Calculated properties

Q: What does harmonic phonons in HSE06 (as a correction to r2SCAN's) give for Ba3O7Zr2 (I4/mmm, No. 139)?
A: The HSE06-calculated single-axis √⟨u²⟩ of Zr at T = 298 K is 0.058 Å and the Zr phonon band center from HSE06 is 234 cm⁻¹.

Task: estimate the harmonic phonons in HSE06 (as a correction to r2SCAN's) result for Ag2O6TeZr (R-3, No. 148).
Answer: HSE06-calculated single-axis √⟨u²⟩ of Zr at T = 298 K 0.058 Å and Zr phonon band center from HSE06 212 cm⁻¹